First-principles data

a free-standing (011) film of 8 cation layers cut from polar orthorhombic (Pca21) HfO2, polar axis c, at -1.5% biaxial strain, with 1 × (OH⁻ added on the positive face and H⁺ added on the negative face) per 36 Å² cell / r²SCAN+rVV10 (remark: not checked against measurements) / cation Bader charge averaged over cation layer 7 (layer 1 at the positive polar face): 2.67 e / cation Bader charge averaged over cation layer 8 (layer 1 at the positive polar face): 2.61 e
substrate-free Hf0.5Zr0.5O2 film 8 cation layers thick, cut parallel to the (011) plane of the monoclinic P21/c crystal, Hf and Zr ordered in alternating planes, 1 × (O → 2 F) per face per 38 Å² surface cell / r²SCAN+rVV10 (remark: not checked against measurements) / cation Bader charge averaged over cation layer 7 (layer 1 at the face with the higher vacuum level): 2.67 e / cation Bader charge averaged over cation layer 8 (layer 1 at the face with the higher vacuum level): 2.67 e